r2SCAN predicts that trigonal CrCmPoO6 (space group P-31c, no. 163) has a splitting between the top valence band and the next same-spin band of 0.02 eV.